ordered AlP0.5Sb0.5 in Fdd2
functional: DFT (PBEsol)
mean atomic volume: 24.4 Å³/atom

V3Mn2Co(110) surface in P4/mmm, 4.0 Å film
functional: optPBE-vdW
remark: doubtful: it includes the strain energy of another functional's geometry
surface formation energy: 2.67 J/m^2

SrY2Ni4Ga2(001) surface in C2/m, 7.8 Å film
functional: DFT (PBEsol)
surface formation energy: 1.56 J/m^2

K2MnI5(100) surface in I4mm, 12.5 Å film
functional: DFT (PBEsol)
electron affinity (EA): 5.13 eV

FePt4Zn(110) surface in P4/mmm, 5.8 Å film
functional: DFT (PBEsol)
density of states N(E) averaged over approximately E_F ± 0.2 eV: 0.952 states/eV per atom
spin polarisation in the vicinity of the Fermi level: -13.77 %
largest atomic spin magnetic moment: 3.245 μ_B

Ca4Ag4Te4I3Cl in Cm
functional: r²SCAN+D3(BJ)
I–neighbour distance averaged over the 3 closest atoms: 3.141 Å
Cl–neighbour distance averaged over the 3 closest atoms: 2.808 Å

Ta2WVS8 in Pmm2, neutral Ta vacancy (site 2 of 2), 24-atom cell
functional: rVV10
density of states N(E) averaged over approximately E_F ± 0.4 eV: 0.538 states/eV per atom
net spin magnetic moment per cell: 0.000 μ_B
largest atomic spin magnetic moment: 0.000 μ_B

ScAlN2 in Pmc21
functional: TASK
calculated widest band gap in the vicinity of the Fermi level: 2.517 eV
calculated electronic gap between occupied and empty levels: 2.517 eV

YScN2 in I41/amd, (110) surface, 16.6 Å film
functional: DFT (PBEsol)
surface formation energy: 2.31 J/m^2

Rb2CdZn2S4 in C2/m
functional: DFT (PBEsol)
remark: doubtful
directional harmonic mean hole mass ⟨1/m_h*⟩⁻¹: 0.916 m_0

TiCuB in Cmcm
functional: r²SCAN+D3(BJ)-ATM
density of states N(E) averaged over approximately E_F ± 0.4 eV: 0.298 states/eV per atom

CuGa2Te4 in P-42m, neutral gallium-on-copper antisite defect, 28-atom cell
functional: DFT-LDA
density of states N(E) averaged over approximately E_F ± 0.4 eV: 0.344 states/eV per atom

WMoAl2N4 in P3m1
functional: r2SCAN meta-GGA
formation energy: -0.85 eV/atom

RhPt2Zn in Cmmm, neutral zinc vacancy, 32-atom cell, from the pure elements
functional: HSE06 hybrid DFT
remark: doubtful: it includes the strain energy of another functional's geometry
ΔE_f: 2.12 eV

Na3TaS4(100) surface in I-42m, 15.4 Å film
functional: HSE06 hybrid DFT
calculated lowest direct bandgap: 2.808 eV

Pd13In3 in Amm2, neutral palladium vacancy (site 4 of 7), 32-atom cell
functional: r2SCAN meta-GGA
density of states N(E) averaged over approximately E_F ± 0.4 eV: 0.749 states/eV per atom

perovskite GdScO3
functional: DFT (PBEsol)
bulk modulus B_0: 175 GPa

Rb2TeBr2Cl2I2 in C2/m
functional: TASK
calculated bandgap energy: 2.45 eV

SiO2 in P21/c, Ga substituting for Si (site 3 of 4), 1 in 16
functional: DFT-LDA
remark: doubtful: it includes the strain energy of another functional's geometry
ΔE_sub: 5.93 eV

Li4Ba3Bi4 in C2/m, germanium substituting for bismuth (6-fold site), 1 in 12
functional: r2SCAN meta-GGA
ΔE_sub: 1.92 eV

ordered LiBr0.5I0.5(010) surface in Cm, 8.6 Å film
functional: r2SCAN meta-GGA
surface formation energy: 0.17 J/m^2

ScNb2Rh9 in P4/mmm
functional: vdW-DF-cx
formation energy: -0.58 eV/atom

SrPd2Al(010) surface in Pmmn, 6.9 Å film
functional: DFT (PBEsol)
surface formation energy: 1.18 J/m^2

UNi4Al in F-43m
functional: r2SCAN meta-GGA
density of states N(E) averaged over approximately E_F ± 0.4 eV: 1.510 states/eV per atom

Zr6Ti12O in R-3m
functional: MACE-MPA-0 (machine-learned potential)
remark: without LO-TO splitting
ω_max(Γ): 482 cm^-1

Zr2Pt12CuAg in I4/mmm
functional: PET-OMAD-S (machine-learned potential)
Voigt–Reuss–Hill shear modulus: 86.31 GPa
Young's modulus (Voigt–Reuss–Hill average): 229.9 GPa
highest phonon frequency at q = 0 for the cell used in the calculation: 203.1 cm^-1
formation energy referenced to the P4/mmm phases of ZrPt6Cu and ZrPt6Ag: 3.757 meV/atom
Poisson's ratio from the Hill-averaged bulk and shear moduli: 0.332
v_L (polycrystal): 4.334 km s⁻¹

Hf2Co2In in P4/mbm
functional: DFT (PBEsol)
density of states N(E) averaged over approximately E_F ± 0.2 eV: 0.855 states/eV per atom
Voigt–Reuss–Hill shear modulus: 64.12 GPa
Young's modulus (Voigt–Reuss–Hill average): 169.2 GPa
second-order elastic constant C11: 227.3 GPa
second-order elastic constant C12: 114.0 GPa
second-order elastic constant C13: 126.8 GPa

BaZnSn in P63/mmc, gallium substituting for zinc, 1 in 8
functional: r2SCAN meta-GGA
density of states N(E) averaged over approximately E_F ± 0.4 eV: 0.348 states/eV per atom

NiBi in Cmcm, aluminum substituting for nickel, 1 in 12
functional: BEEF-vdW
density of states N(E) averaged over approximately E_F ± 0.4 eV: 0.631 states/eV per atom

WSi4C5 in P3m1, germanium substituting for silicon (site 2 of 4), 1 in 16
functional: GFN1-xTB (tight binding)
density of states N(E) averaged over approximately E_F ± 0.4 eV: 0.158 states/eV per atom

TaNbWMo(110) surface in P4mm, 4.5 Å film
functional: vdW-DF-C09
remark: doubtful: it includes the strain energy of another functional's geometry
surface formation energy: 3.31 J/m^2

WSSe in Pnnm, neutral sulfur vacancy, 24-atom cell, from the pure elements
functional: PET-OMat-S+D3(BJ) (machine-learned potential)
ΔE_f: 3.78 eV